DFT results

Calculations on the (110) orthorhombic Hg2SeTe surface [#26] (7.8 Å film) with r²SCAN+rVV10 (remark: doubtful: it includes the strain energy of another functional's geometry) yield a surface energy of 0.2 J/m2.